When La$_{10}$Ir$_{23}$ (P$\bar{3}$m1) is calculated with r²SCAN, the average volume per atom is 18.9 A^3/atom.
When Zn$_{26}$PtO$_{27}$ (I4/mmm) is calculated with r2SCANh, the average volume per atom is 9.8 A^3/atom.
We ran r²SCAN on a (10$\bar{1}$0)-oriented surface of Li$_{2}$HfNb$_{6}$O$_{11}$ (P$\bar{3}$m1) and found that its specific surface energy is 1.42 J m⁻².
We ran r²SCAN on Ca$_{13}$Cd$_{4}$O$_{17}$ (P4/mmm) and found that its modulus of rigidity is 63 GPa and its E is 157 GPa.
We ran HSE on In$_{3}$W$_{2}$Se$_{7}$ (P$\bar{6}$) and found that its calculated VBM–CBM gap is 1.64 eV.
When LiRhCdSn (F$\bar{4}$3m) is calculated with HSE, the calculated VBM–CBM gap is 0.00 eV.
We ran r2SCAN+rVV10 on a (11$\bar{2}$2)-oriented surface of K$_{2}$Ag (P6$_{3}$/mmc) and found that its specific surface energy is 0.04 J m⁻².
We ran r²SCAN on GaPaSe4 (P4/nbm) and found that its electronic dielectric permittivity ε$_{el}$ (r2SCAN meta-GGA) is 10.37.
When Co$_{24}$TaSe$_{50}$ (C2/m) is calculated with r2SCAN+rVV10, the magnetic moment is 0.00 Bohr magnetons per atom.
When a neutral O-site vacancy in CaZn$_{3}$Al$_{2}$Ta$_{2}$O$_{12}$ (Pn$\bar{3}$) is calculated with r²SCAN, the change in total supercell magnetisation on introducing a vacancy is 0.00 μ_B.
When BaCoGaGe2 (I4mm) is calculated with r²SCAN, the average volume per atom is 20.7 A^3/atom.
When KCa$_{4}$Hg$_{2}$TlC$_{16}$ (C2/m) is calculated with r2SCAN+rVV10, the modulus of rigidity is 55 GPa and the E is 136 GPa.